Computed values

inward diffusion of P at the Al-terminated Al3Ti(110) surface, 1.4 P atoms/nm², from its most stable site on the surface to that up to 2.15 Å deep by RPBE + harmonic transition-state theory on rescaled rev-vdW-DF2 geometries and vibrations (remark: not checked against measurements; the saddle leads to a state with a displaced host atom) → log10 k (k in s⁻¹) at 200 °C -9.2, log10 k (k in s⁻¹) at 300 °C -5.4, log10 k (k in s⁻¹) at 400 °C -2.8
near-surface diffusion of atomic N into the Mo(100) slab, the most weakly bound atom of an adsorbed layer of 10.1 N atoms/nm² (8 per cell), with the others left on the surface, from its most stable site up to 2.15 Å deep to that 2.15 to 4.3 Å deep by RPBE + harmonic transition-state theory on rescaled rev-vdW-DF2 geometries and vibrations (remark: not checked against measurements) → log10 k (k in s⁻¹) at 200 °C -5.3, log10 k (k in s⁻¹) at 300 °C -2.2, log10 k (k in s⁻¹) at 400 °C 0.1
inward migration of carbon at the stepped (10-15) surface of ruthenium, 1.0 C atoms/nm², from its most stable site on the surface to that up to 2.15 Å deep by r2SCAN+rVV10 + harmonic transition-state theory on rescaled rev-vdW-DF2 geometries and vibrations (remark: the same calculation in rev-vdW-DF2 missed its lab check; a lower route may have been missed) → log10 k (k in s⁻¹) at 200 °C 2.6, log10 k (k in s⁻¹) at 300 °C 4.4, log10 k (k in s⁻¹) at 400 °C 5.6
inward diffusion of B at the Cu(100) surface, 1.7 B atoms/nm², from its most stable site up to 2.15 Å deep to that 2.15 to 4.3 Å deep by rev-vdW-DF2 + harmonic transition-state theory (remark: not checked against measurements; a host atom moved far off its site; metastable, as a structure with a displaced host atom lies lower; a whole plane shifted sideways, so it may depend on the slab's size) → log10 k (k in s⁻¹) at 200 °C 3.9, log10 k (k in s⁻¹) at 300 °C 5.4, log10 k (k in s⁻¹) at 400 °C 6.5
diffusion of F toward the bulk at the Si/Ti-terminated Ti5Si3(0001) surface, the most weakly bound atom of an adsorbed layer of 10.4 F atoms/nm² (5 per cell), with the others left on the surface, from its most stable site up to 2.15 Å deep to that 2.15 to 4.3 Å deep by r2SCAN+rVV10 + harmonic transition-state theory on rescaled rev-vdW-DF2 geometries and vibrations (remark: not checked against measurements; the slab may have a lower magnetic state) → log10 k (k in s⁻¹) at 200 °C -3.0, log10 k (k in s⁻¹) at 300 °C -0.3, log10 k (k in s⁻¹) at 400 °C 1.6
penetration of atomic oxygen into the silicon-terminated (021) surface of ZrSi2, axes c < a < b, 1.6 O atoms/nm², from its most stable site on the surface to that up to 2.58 Å deep by RPBE + harmonic transition-state theory on rescaled rev-vdW-DF2 geometries and vibrations (remark: not checked against measurements; a lower route may have been missed) → log10 k (k in s⁻¹) at 200 °C -16.7, log10 k (k in s⁻¹) at 300 °C -11.5, log10 k (k in s⁻¹) at 400 °C -7.8
near-surface diffusion of atomic F into the Rh(111) slab, the most weakly bound atom of an adsorbed layer of 5.3 F atoms/nm² (3 per cell), with the others left on the surface, from its most stable site on the surface to that 2.15 to 4.3 Å deep by RPBE + harmonic transition-state theory on rescaled rev-vdW-DF2 geometries and vibrations (remark: not checked against measurements; a lower route may have been missed) → log10 k (k in s⁻¹) at 200 °C -45.5, log10 k (k in s⁻¹) at 300 °C -35.5, log10 k (k in s⁻¹) at 400 °C -28.5
inward O diffusion at the FM Co(0001) surface, the most weakly bound atom of an adsorbed layer of 4.2 O atoms/nm² (2 per cell), with the others left on the surface, from its most stable site up to 2.15 Å deep to that 2.15 to 4.3 Å deep by r2SCAN+rVV10 + harmonic transition-state theory on rescaled rev-vdW-DF2 geometries and vibrations (remark: not checked against measurements; a lower route may have been missed) → log10 k (k in s⁻¹) at 200 °C -1.3, log10 k (k in s⁻¹) at 300 °C 1.1, log10 k (k in s⁻¹) at 400 °C 2.9
outward H diffusion at the Si/Ti-terminated (131) facet of C54-TiSi2, axes a < b < c, the most weakly bound atom of an adsorbed layer of 9.5 H atoms/nm² (7 per cell), with the others left on the surface, from its most stable site up to 2.15 Å deep to that on the surface, no tunneling by RPBE + harmonic transition-state theory on rescaled rev-vdW-DF2 geometries and vibrations (remark: not checked against measurements) → log10 k (k in s⁻¹) at 200 °C 11.1, log10 k (k in s⁻¹) at 300 °C 11.5, log10 k (k in s⁻¹) at 400 °C 11.7
a-SiO2 (1 OH per 6 Si, Si36O75H6 supercell), reaction Si-O + HBr → Si-Br + H-O of one molecule with one Si-O bond, at one 1.64 Å bond picked for a low transition state, with the attacked Si bonded to 4 O, and the leaving O to 2 Si at an angle of 125° to the bond by transition-state theory on r2SCAN+rVV10 (remark: not checked against measurements; the glass is a bond-switching model; may be several orders of magnitude too high; the highest of 2 saddles; rough, as the saddle's unstable mode wasn't resolved; a higher saddle may lie on the way; no tunnelling or back reaction) → common logarithm of the rate constant in s⁻¹ at T = 25 °C, given a molecule neighboring the bond -9.4, log₁₀ k_eff (effective rate per bond in s⁻¹, equilibrium with 1 bar gas, 25 °C) -9.4
inward diffusion of F at the Si-terminated hexagonal MoSi2(10-11) surface, the most weakly bound atom of an adsorbed layer of 5.6 F atoms/nm² (4 per cell), with the others left on the surface, from its most stable site on the surface to that up to 2.15 Å deep by RPBE + harmonic transition-state theory on rescaled rev-vdW-DF2 geometries and vibrations (remark: not checked against measurements; rough, as the saddle is mainly a motion of other atoms; the saddle leads to a state with another adatom moved) → log10 k (k in s⁻¹) at 200 °C -42.9, log10 k (k in s⁻¹) at 300 °C -33.2, log10 k (k in s⁻¹) at 400 °C -26.4
outward diffusion of O at the N-terminated ε-TaN(10-11) surface, 1.2 O atoms/nm², from its most stable site up to 2.15 Å deep to that on the surface by r2SCAN+rVV10 + harmonic transition-state theory on rescaled rev-vdW-DF2 geometries and vibrations (remark: not checked against measurements; metastable, as a structure with a displaced host atom lies lower) → log10 k (k in s⁻¹) at 200 °C 11.6, log10 k (k in s⁻¹) at 300 °C 11.9, log10 k (k in s⁻¹) at 400 °C 12.1